The reaction Hf(HCOO)3* + F* → Hf vacancy + HfF(HCOO)3(g) at a top Hf atom (originally bonded to 5 F and 1 O) on amorphous HfO2 with 6.7 F/nm² (1.19 nm² slab cell) was studied in HSE06-D3(BJ)//r²SCAN+rVV10 (remark: not checked against measurements; a state may be metastable; one patch of a glass that a learned potential made; the surface is metastable, as it has a lower form), where its desorption energy (E_des) of the etch product equals 5.22 eV.
The reaction CH3* + H* → CH4(g) (recombinative desorption) at two neighbouring top atoms (Ga-CH3 and Ga-H) on otherwise H-terminated GaN(0001) under +1.5% in-plane strain (H on 3 of every 4 surface atoms, 1.08 nm² slab cell) was studied in RPBE//r²SCAN+rVV10 (remark: r2SCAN+rVV10 missed its lab check on barriers), where its forward reaction barrier, Ea,fwd equals 2.37 eV and its reverse reaction barrier relative to the adsorbed product state equals 0.78 eV.
the gas-phase dissociative electron attachment e⁻ + As(NMe2)3 → As(NMe2)2 + NMe2⁻ was studied in r²SCAN-D4//ωB97X-D3(BJ) (remark: not checked against measurements), where its thermochemical threshold Eth(0 K) equals 1.75 eV.
a-In-Ga-Zn-O (In:Ga:Zn = 5:1:6) containing an O_i defect (at a site where it rests at charge 0 as a peroxide ion, with O bonded to In at 2.24 Å, In at 2.31 Å, Zn at 2.42 Å, and O bonded to In at 2.20 Å, In at 2.31 Å, In at 2.35 Å) was studied in DFT-r2SCAN (remark: a learned potential made the glass; not checked against measurements, and a related check on crystals missed; the RPA puts such levels lower in energy; one site in one model), where its (2-/0) level's depth below the conduction band minimum equals 0.53 eV.
The reaction O-H* + B2H6 → O-BH2* + BH3* + H2 (with further changes of bonds) on amorphous SiO2 with 4.1 OH per nm² (1.45 nm² cell, gas at 10 Pa) was studied in transition-state theory on HSE06-D3(BJ)//r²SCAN+rVV10 (remark: not checked against measurements; one patch of a glass that a learned potential made; other bonds change too; the slab has a lower form), where its Arrhenius activation energy for product desorption into the gas phase at 250 °C equals 0.11 eV and its log10[k_des(product) (s⁻¹)] at 250 °C equals 11.3.
polar orthorhombic (Pca21) HfO2 with Co on 3.12% of the cation sites and compensating vacancies on 1.56% of the O sites (stress-free, one quasi-random Hf31CoO63 cell, single domain, axis 1 the long one and 3 along the polarization as counted from fluorite) was studied in DFT-PBEsol (remark: not checked against measurements), where its elastic stiffness C44 equals 84 GPa, its elastic stiffness C55 equals 82 GPa and its elastic stiffness C66 equals 121 GPa.
Within LAK on r²SCAN geometries, an In atom (bonded to 4 O; to 5 O without the defect; 2.55 Å from the defect) at an O vacancy holding one H (charge +1; as H on metal; the missing O was bonded to 3 In and 1 Ga; nearest metals Ga at 1.9 Å, In at 2.3 Å, In at 2.4 Å, In at 2.5 Å and In at 3.0 Å) in low-density a-InGaZnO4 model with ρ = 5.53 g·cm⁻³ (remark: such values missed their lab check, which had only other elements; a learned potential made the glass) is found to have a ¹¹⁵In quadrupolar coupling constant C_Q of -255 MHz.
polar orthorhombic ZrO2 (space group 29) with cation-site Cr at 6.25% and compensating O vacancies on 1.56% of the O sublattice (fully relaxed, one Zr30Cr2O63 special quasirandom structure (SQS), single-domain, x_1 along the long axis and x_3 along P, with P referenced to fluorite) was studied in DFT-HSE06 (remark: not checked against measurements), where its elastic stiffness C11 equals 314 GPa, its elastic stiffness C22 equals 388 GPa, its elastic stiffness C33 equals 372 GPa, its elastic stiffness C23 equals 126 GPa, its elastic stiffness C13 equals 89 GPa and its elastic stiffness C12 equals 126 GPa.